Ta substituting for Si at the (011) twin boundary in C54 TiSi2 (one solute atom per 1.13 nm², with a the shortest axis and c the longest) was studied in r²SCAN (remark: not checked against measurements), where its E$_{seg}$,min (from a substitutional site in bulk TiSi$_2$, negative if bound) equals -0.11 eV.